Al at the Σ5 (310)[001] symmetric tilt grain boundary in bcc W (substituting for W, 1.26 solute atoms per nm²) was studied in r²SCAN, where its d_min(Al-W) equals 2.59 Å, its q_Bader(Al solute) equals 1.58 e and its segregation-induced normal expansion of the grain boundary, relative to the undecorated boundary equals -0.01 Å.